Crystal & Space group & System & Method & Remark & Result \\
\hline
amorphous-phase In₂O₃ & - & In atom (neighbours O at 2.08, 2.19, 2.20, 2.24 and 2.29 Å; H at 1.90 Å; nearest metal In at 3.18 Å; 1.9 Å from the defect) at interstitial H (charge -1; as H on metal; nearest metals In at 1.9 Å, In at 2.0 Å, In at 2.9 Å, In at 3.3 Å and In at 3.4 Å) & r²SCAN ΔSCF & not checked against measurements; a learned potential made the glass; the structure isn't a minimum in HSE06; usually not the lowest form at this charge; without the cell's charged background, about 0.2 eV higher per unit of positive charge & XPS chemical shift ΔEb of the In 3d level relative to its mean in the defect-free film -0.22 eV \\
CdS & F-43m & in tension along [100], other stresses relaxed & DFT (PBEsol) & not checked against measurements; in r2SCAN an instability sets in before the peak & ε_eng at peak tensile stress 47.5 % \\